Simulation summary

formula; case; functional; remark; optimal packing density among 2.47, 2.89 and 3.46 (lowest energy per molecule) [molecules/nm²]
clean NiAl(110); ordered monolayer of the thiol C6H5F9S (R-SH → RS* + ½ H2, R = 1H,1H,2H,2H-perfluorohexyl); r²SCAN+rVV10 on rev-vdW-DF2 geometries; this kind of calculation missed its lab check; 3.46